First-principles data

Within HSE06 + spin-orbit coupling, the interface of Zn0.375Cd0.625S0.4375Te0.5625 with ZnTe, (001) orientation, at the in-plane lattice constant of ZnTe is found to have a conduction-band edge of ZnTe above that of Zn0.375Cd0.625S0.4375Te0.5625 of 0.870 eV, a valence-band edge of Zn0.375Cd0.625S0.4375Te0.5625 above that of ZnTe of -0.333 eV, a calculated Eg(Zn0.375Cd0.625S0.4375Te0.5625) of 1.453 eV and a calculated Eg(ZnTe) of 1.989 eV.
CdS0.3125Se0.5625Te0.125/ZnTe on ZnTe(110) was studied in HSE06 + spin-orbit coupling, where its conduction-band edge of ZnTe above that of CdS0.3125Se0.5625Te0.125 equals 1.327 eV, its valence-band edge of CdS0.3125Se0.5625Te0.125 above that of ZnTe equals -0.667 eV, its calculated Eg(CdS0.3125Se0.5625Te0.125) equals 1.329 eV and its calculated Eg(ZnTe) equals 1.989 eV.
Within HSE06 + spin-orbit coupling, the interface of GaSb with Ga0.1875Al0.8125Sb, (110) orientation, at the in-plane lattice constant of GaSb is found to have a conduction-band edge of Ga0.1875Al0.8125Sb above that of GaSb of 0.427 eV, a valence-band edge of GaSb above that of Ga0.1875Al0.8125Sb of 0.339 eV, a calculated Eg(GaSb) of 0.593 eV and a calculated Eg(Al0.8125Ga0.1875Sb) of 1.359 eV.
Within HSE06 + spin-orbit coupling, the interface of InSb0.8125As0.1875 with Ga0.1875In0.8125Sb, (001) orientation, at the in-plane lattice constant of InSb (remark: a layer has next to no gap) is found to have a conduction-band edge of Ga0.1875In0.8125Sb above that of InSb0.8125As0.1875 of 0.161 eV, a valence-band edge of InSb0.8125As0.1875 above that of Ga0.1875In0.8125Sb of -0.066 eV, a calculated Eg(InAs0.1875Sb0.8125) of -0.130 eV and a calculated Eg(In0.8125Ga0.1875Sb) of -0.034 eV.
Within HSE06 + spin-orbit coupling, the interface of Al0.875In0.125P with Ga0.3125In0.6875P, (001) orientation, at the in-plane lattice constant of GaAs0.9375Sb0.0625 is found to have a conduction-band edge of Ga0.3125In0.6875P above that of Al0.875In0.125P of 0.128 eV, a valence-band edge of Al0.875In0.125P above that of Ga0.3125In0.6875P of -0.360 eV, a calculated Eg(In0.125Al0.875P) of 1.892 eV and a calculated Eg(In0.6875Ga0.3125P) of 1.659 eV.
In0.6875Al0.3125As0.875P0.125/InP on InP(001) was studied in HSE06 + spin-orbit coupling, where its conduction-band edge of InP above that of In0.6875Al0.3125As0.875P0.125 equals -0.013 eV, its valence-band edge of In0.6875Al0.3125As0.875P0.125 above that of InP equals 0.285 eV, its calculated Eg(In0.6875Al0.3125As0.875P0.125) equals 1.113 eV and its calculated Eg(InP) equals 1.384 eV.
the interface of InP0.625As0.375 with InP0.25As0.75, (001) orientation, at the in-plane lattice constant of InP0.625As0.375 was studied in HSE06 + spin-orbit coupling, where its conduction-band edge of InP0.25As0.75 above that of InP0.625As0.375 equals -0.173 eV, its valence-band edge of InP0.625As0.375 above that of InP0.25As0.75 equals -0.207 eV, its calculated Eg(InAs0.375P0.625) equals 0.940 eV and its calculated Eg(InAs0.75P0.25) equals 0.559 eV.
Within HSE06 + spin-orbit coupling, the interface of Ga0.125Al0.875Sb with AlSb, (001) orientation, at the in-plane lattice constant of GaSb is found to have a conduction-band edge of AlSb above that of Ga0.125Al0.875Sb of 0.003 eV, a valence-band edge of Ga0.125Al0.875Sb above that of AlSb of 0.059 eV, a calculated Eg(Al0.875Ga0.125Sb) of 1.394 eV and a calculated Eg(AlSb) of 1.456 eV.
Within a dielectric-dependent hybrid + spin-orbit coupling, the interface of CaHfO3 with CaTi0.25Hf0.75O3, (001) orientation, at the in-plane lattice constant of CaHfO3 (remark: this method failed a lab check: barrier for electrons) is found to have a conduction-band edge of CaTi0.25Hf0.75O3 above that of CaHfO3 of -1.515 eV.
Within HSE06 + spin-orbit coupling, the interface of Ga0.25Al0.75P with AlP, (001) orientation, at the in-plane lattice constant of GaAs is found to have a conduction-band edge of AlP above that of Ga0.25Al0.75P of -0.122 eV, a valence-band edge of Ga0.25Al0.75P above that of AlP of 0.160 eV, a calculated Eg(Al0.75Ga0.25P) of 1.848 eV and a calculated Eg(AlP) of 1.886 eV.
Within HSE06 + spin-orbit coupling, the interface of MgTe0.25Se0.75 with GaSb, (110) orientation, at the in-plane lattice constant of GaSb (remark: this method failed a lab check: barrier for electrons) is found to have a conduction-band edge of GaSb above that of MgTe0.25Se0.75 of -0.243 eV.
the interface of β-AlGaO3 with β-Ga0.5Al1.5O3, (−201) orientation, at the in-plane lattice constant of β-Ga0.5Al1.5O3 was studied in a dielectric-dependent hybrid + spin-orbit coupling, where its conduction-band edge of β-Ga0.5Al1.5O3 above that of β-AlGaO3 equals 0.414 eV, its calculated Eg(β-AlGaO3) equals 6.459 eV and its calculated Eg(β-Ga0.5Al1.5O3) equals 7.043 eV.